First-principles data

According to DFT-PBE, Ag3Cu3Sn2 (space group No. 6) ([001] axis strained uniaxially by +2%) has a density of states within about 0.2 eV of the Fermi energy of 0.260 states/eV per atom, a strain energy per atom of 0.855 meV/atom and a stress along the uniaxial loading direction (positive for tension) of 0.755 GPa.

According to DFT-PBEsol, Hg2AsI (space group No. 160) (-1.6% equibiaxial strain in (0001)) has a strain perpendicular to the (0001) plane of 0.954 %.

At the PBE+U level, BaMnIn4O8 (space group No. 44) shows a formation energy from the elements of -1.96 eV atom⁻¹.

At the PET-OMat-S (machine-learned potential) level, InGaAlAs3 (space group No. 156) shows a mean atomic volume of 25.6 Å³/atom.

According to DFT-PBEsol, ZrWO5 (space group No. 31) has a maximum first-shell bond length around oxygen of 2.066 Å.

According to MACE-MPA-0+D3(BJ) (machine-learned potential), YGa4N5 (space group No. 71) (remark: without LO-TO splitting) has a highest optical phonon frequency at Γ of 622 1/cm.

At the LDA+U level, ordered PbZr0.5Ti0.5O3 (space group No. 25) (-1% equibiaxial strain in (001)) shows a m_e* of 0.32 m_0.

At the DFT-PBE level, V2H (space group No. 141) (+2% equibiaxial strain in (100)) shows a cell parameter along the c axis of 6.828 Å, a calculated density of 5.770 g/cm3, a mean nearest-neighbour (NN) spacing of 1.834 Å, a shortest H nearest-neighbour distance of 1.833 Å, a maximum first-shell bond length around hydrogen of 1.835 Å and a strain perpendicular to the (100) plane of -1.637 %. In experiments on unstrained V2H (β1, tetragonal, I41/amd), a = 6.001, c = 6.619 Å.

According to DFT-PBE, KBiHf2O6 (space group No. 38) ((001) plane strained biaxially by +2.4%, remaining dimensions unchanged) has a mean nearest-neighbour (NN) spacing of 2.166 Å, a shortest Bi nearest-neighbour distance of 2.158 Å and a maximum first-shell bond length around bismuth of 2.493 Å.

According to DFT-PBEsol, HfWO5 (space group No. 107) has a theoretical E_g of 1.48 eV.

According to PBE+D3(BJ), HfSSe (space group P3m1) has a formation energy from the elements of -1.51 eV atom⁻¹.

According to WC, Ru3Pt (space group Pmm2) (+0.8% uniaxial strain along [010]) has a density of states within about 0.2 eV of the Fermi energy of 1.088 states/eV per atom and an average v_F of 3.888 10⁵ m/s.